Computed values

| crystal | symmetry | case | functional | remark | result |
|---|---|---|---|---|---|
| Cd3SeTe2 | P3m1 | -3.6% strain along the [0001] axis, no transverse cell relaxation | PET-MAD-S 1.6 (machine-learned potential) | without LO-TO splitting | ω_max(Γ) 185 cm-1 |
| hafnium germanate | P-4m2 | - | SevenNet-l3i5+D3(BJ) (machine-learned potential) | - | lowest optical phonon frequency at Γ (imaginary shown as negative) -104.1 cm-1 |
| TiTa2NbC4 | C2/m | - | AM05 | - | density of states within about 0.2 eV of the Fermi energy 0.328 states/eV per atom |
| willemite-II trisilicon tetranitride | - | pressurized to 4 GPa | WC | - | lowest optical phonon frequency at Γ (imaginary shown as negative) 268.4 cm-1 |
| SrPbTi2O6 | I-42m | (001) in-plane biaxial strain of -1% | PET-OMAD-S (machine-learned potential) | - | V/N 12 Å³ per atom |
| MoPb2 | P6_222 | - | PBE | - | Voigt–Reuss–Hill shear modulus 38.38 GPa; E_VRH 100.7 GPa; c11 123.9 GPa; c12 57.36 GPa; c13 67.39 GPa; c33 185.4 GPa |
| VTa2C3 | P-3m1 | - | MACE-MPA-0 (machine-learned potential) | - | bulk modulus B 333 GPa |
| ordered GaSe0.875S0.125 | P3m1 | - | HSE06@PBE | - | calculated direct gap Eg,dir 1.534 eV |